| Compound | Symmetry | Case | Method | Remark | Result |
|---|---|---|---|---|---|
| ZnGa₂GeAs₄ | I4̄2m | carriers: both | PBEsol, with HSE06's band energies | - | momentum relaxation time of holes 130 fs; size of the Seebeck coefficient with 10¹⁸ holes per cm³, by that model 360 μV/K; acoustic phonons' share of the holes' resistance, to the nearest 5% 15 %; holes' density-of-states mass on HSE06's bands 0.39 mₑ |
| Rb₁₆Th₈Se₂₅ | P1 | - | HSE06 hybrid DFT | - | theoretical least direct gap 3.33 eV; theoretical band gap with spin-orbit coupling 3.19 eV |
| Bi₂OI₄ | P1̄ | (001) surface plane | r2SCAN+rVV10 | perhaps lowered by a distortion | surface energy 0.20 J/m² |
| LaSn₆Ru₃IrTe₆ | R3̄ | - | r2SCAN meta-GGA | - | density 8.38 g/cm³; energy above competing phases 44 meV/atom; cohesive energy 4.21 eV/atom |
| La3GaO6 | Cmc21 | - | derived from first-order quasi-harmonic phonons in HSE06 (with r2SCAN's k-mesh correction) | - | thermoelastic relaxation strength at 300 K by HSE06 14.58 parts per thousand |
| ScTaNbO₂N₃ | Cmc2₁ | - | r2SCAN meta-GGA | - | formation energy -2.17 eV per atom |
| Y₄Al₂O | I4/mmm | - | r2SCAN meta-GGA | - | density 4.19 g/cm³; energy above competing phases 81 meV/atom; cohesive energy 4.91 eV/atom; states at Fermi level 0.33 per eV per atom |
| CsSrI3 | Cmcm | (130) surface | r2SCAN meta-GGA | - | surface energy 0.15 J/m² |
| Zn₂AsI | Pna2₁ | temperature: 300 | r2SCAN+rVV10 | - | lattice thermal conductivity in its best direction at 300 K by the Boltzmann equation in r2SCAN 0.86 W/(m K); mean lattice thermal conductivity with one isotope of each element at 300 K by the Boltzmann equation in r2SCAN 0.85 W/(m K); share of the heat-carrying phonons' scattering that is by four-phonon collisions at 300 K by the Boltzmann equation in r2SCAN 15.0 %; free path beyond which half of the heat is carried at 300 K by the Boltzmann equation in r2SCAN 18.9 nm; lattice thermal conductivity along a at 300 K by the Boltzmann equation in r2SCAN 0.86 W/(m K); lattice thermal conductivity along b at 300 K by the Boltzmann equation in r2SCAN 0.82 W/(m K) |
| CuNb3O8 | P21/c | - | r2SCAN meta-GGA | - | formation energy -2.57 eV per atom |
| SrCaIn₄Sb₂As₂ | P3̄m1 | (101̄0) surface plane | r2SCAN+rVV10 | - | surface energy 0.69 J/m² |
| MoON | P6̄m2 | - | r2SCAN meta-GGA | - | theoretical band gap 0.00 eV |